{"formula": "monoclinic SnSi3O8", "sg": "C2, #5", "xc": "HSE06", "computed smallest direct gap [eV]": 5.712}
{"formula": "cubic AgBC4N4", "sg": "P-43m, #215", "case": "[001] axis strained by +1.6%, remaining dimensions unchanged", "xc": "DD-r2SCANH", "remark": "doubtful: the step to a band edge, which was taken from another method's bands, may not hold here", "computed band gap [eV]": 8.68}
{"formula": "hexagonal Co4PtCu", "sg": "P-6, #174", "xc": "PET-OMat-S (machine-learned potential)", "volume [Å³ per atom]": 11.9}
{"formula": "rhombohedral KLaIn2Cl6", "sg": "R3, #146", "xc": "PBEsol", "elastic Debye temperature [K]": 109.4}
{"formula": "Cu3Al2InSe6", "sg": "C2", "xc": "r2SCAN+D3(BJ)-ATM", "computed band gap [eV]": 0.99}
{"formula": "α-WO3", "sg": "P4/nmm, #129", "case": "+1.5% [001]/[100] shear strain", "xc": "PBEsol", "energy relative to the unstrained cell [meV/atom]": 0.583, "shear stress [GPa]": 0.899}
{"formula": "RhSn", "sg": "P213", "xc": "HSE06", "computed band gap [eV]": 0.00}
{"formula": "tetragonal Sr2CuNiO3Se", "sg": "P4/nmm, #129", "xc": "r²SCAN", "volume [Å³ per atom]": 15.3}
{"formula": "Be2ZnS2Se", "sg": "Cmc21", "xc": "GLLB-SC", "computed smallest direct gap [eV]": 5.058}
{"formula": "monoclinic PbTiAs2O8", "sg": "C2/m, #12", "xc": "WC", "remark": "doubtful", "hole mass (harmonic mean over directions) [m_e]": 2.295}
{"formula": "pyrite-type PbO2", "sg": "Pa-3", "case": "+3% uniaxial strain along [111], other dimensions held", "xc": "PBEsol", "energy relative to the unstrained cell [meV/atom]": 8.032, "uniaxial stress, positive in tension [GPa]": 6.766}
{"formula": "monoclinic Y2GeO5", "sg": "C2/c, #15", "xc": "SCAN", "remark": "doubtful: it includes the strain energy of another functional's geometry", "formation energy [eV per atom]": -3.25}